First-principles data

reaction Ir(EtCp)(CO)2* → Ir(EtCp)(CO)* + CO* on Ir(111) precovered with 5.6 NH per nm², 1.61 nm² surface supercell
functional: rev-vdW-DF2
remark: the layer has a lower arrangement that the search missed; the barrier may be too high, as the path starts above the reactants' lowest state; the layer rearranges into a higher form than its reference, and a lower one may exist; the search may have missed a lower arrangement of the layer
iridium-carbon distance in the activated complex (bond being broken): 3.01 Å
imaginary frequency of the transition state (magnitude, rigid slab): 40 cm-1
net atomic Bader charges summed over the adsorbate in the transition state: -0.55 e
E<sub>ZPE</sub>(TS) − E<sub>ZPE</sub>(IS): -0.02 eV